DFT results

Crystal & Symmetry & Method & Mass density [g/cc] & Decomposition energy (negative if stable) [meV atom⁻¹] & Cohesive energy of the solid [eV atom⁻¹] & Electronic density of states at the Fermi level N(EF) [per eV per atom] \\
\hline
Pb3NiLa & Cmmm & DFT (r2SCAN) & 10.11 & 98 & 3.75 & 0.38 \\